crystal & space group & theory & ⁷⁵As NQR frequency [MHz] \\
\hline
AcAsTe & Pnma & r²SCAN+D4 & 124.6 \\
CdAs2 & I4_122 & r²SCAN+D4 & 62.5 \\